Calculated properties

According to HSE, the (11-20) face of CuNiIrBa (space group R3m, No. 160) (4.2 Å thick layer) has a calculated E_g of 0.0 eV.
At the r²SCAN level, the neutral Si vacancy (VSi) (11-fold site) in Ru3Ta2Si2 (space group R3m, No. 160) (28-site supercell, all Δμ = 0 relative to the elemental phases) shows a defect formation energy of 5.2 eV.
According to HSE, a neutral In-on-Pd antisite in PdIn2 (space group I4/mcm) (24-atom cell, Pd-rich) (remark: doubtful: it includes the strain energy of another functional's geometry) has a defect formation energy of 2.9 eV.
At the r²SCAN level, MgSr2S2I2 (space group I4/mmm, No. 139) shows a V/N of 30 Å³ per atom.